Task: estimate the optB88-vdW//rev-vdW-DF2 result for the Al(CH3)3Br* → Al(CH3)2Br* + CH3* reaction on aluminum-terminated γ-TiAl(110) (remark: the same calculation in rev-vdW-DF2 missed its lab check).
Answer: activation energy from the adsorbed reactant 0.69 eV

Task: estimate the r2SCAN+SOC result for SrIrIn2 (Cmcm) (r2SCAN structure, axes a < c < b).
Answer: average Fermi velocity 5.48 ×10⁵ m/s

Task: estimate the r2SCAN + Boltzmann transport with a constant mean free path result for Li2Pd3B (P4332) (r2SCAN structure) (remark: this method missed its lab check).
Answer: 295 K ordinary Hall coeff. (low field, − for electrons, + for holes) -6.42 ×10⁻¹⁰ m³/C

Task: estimate the PBE0-D3(BJ)/SMD//B3LYP-D4 with no outer waters result for the aqueous equilibrium [Co(NH3)3(H2O)3]³⁺ + NH3 ⇌ [Co(NH3)4(H2O)2]³⁺ + H2O (remark: the same calculation in ωB97M-V/SMD missed its lab check; the method's mean absolute error on like measurements is 8.8 log units; a species may have a lower form).
Answer: log10 of the complex formation constant at 25 °C 9.6

Task: estimate the rev-vdW-DF2 result for the CH3C(CH3)CHC(CH3)CH3/Ru(10-15) adsorption system (remark: this method missed its lab check).
Answer: formation energy relative to CH4(g) and H2(g) 3.19 eV

Task: estimate the ωB97M-V/SMD//B3LYP-D4 result for the second transition state in the aqueous cleavage of the Si-N bond of Si(NH2)F2-NHSiH3 (a cluster model of silicon nitride) by acid hydrolysis with H3O⁺ (3 further explicit waters, etchant at 1 mol/L, associative path; at this point: H transfer).
Answer: Wiberg bond order (WBO) of the silicon–nitrogen bond to the leaving group 0.80, IAO partial charge of the central Si 1.92 e and leaving-nitrogen IAO charge -1.19 e

Q: What does r²SCAN give for the C54 TiSi2(001) / 4 atomic planes of hcp Ti(0001) / C54 TiSi2(001) junction (listed from the bottom up, matched at 7:19:7 surface cells, strained by up to 1.2%, each crystal's close-packed rows turned from the last one's by 11° then 11°, with a the shortest axis and c the longest) (remark: an idealized interface; a lower structure may exist)?
A: The interlayer spacing (between the lower TiSi2 and the Ti) is 2.15 Å, the d_min(Si–Ti) between the lower TiSi2 and the Ti layer is 2.49 Å and the shortest Ti-Ti distance (between the lower TiSi2 and the Ti) is 2.62 Å.

Task: estimate the RPBE result for interstitial O at the coincidence interface of tetragonal MoSi2(110) with β-Si3N4(0001) (one solute atom per 0.53 nm², matched at 3:1 surface cells, rotated by 29.9°, Si3N4 strained by 3.1% and 2.8%) (remark: the same calculation in r2SCAN missed its lab check; an idealized interface, with no sites tried inside the Si3N4; the fracture surfaces are metastable).
Answer: Rice-Wang change in cleavage work per impurity atom (negative when embrittling), impurity left on the MoSi2 side of the cleaved interface -0.82 eV